Calculated properties

| Formula | Functional | Remark | Defect segregation energy, E_seg, from the WSi2 bulk to the boundary (negative for attraction) [eV] |
|---|---|---|---|
| diffusion of the Si vacancy along the (114)[1-10] symmetric tilt grain boundary in C11b WSi2 | r2SCAN | not checked against measurements | -2.15 |